revTPSS run on CdSnS2 (space group R3m), two-dimensional structure, 1-layer-thick film (remark: doubtful: it includes the strain energy of another functional's geometry) finished: formation energy = -0.3 eV/atom
optB88-vdW run on ordered SnS0.5Se1.5 (space group Pc), two-dimensional structure, 1-layer-thick film (remark: doubtful) finished: mean electron effective mass = 0.33 m_e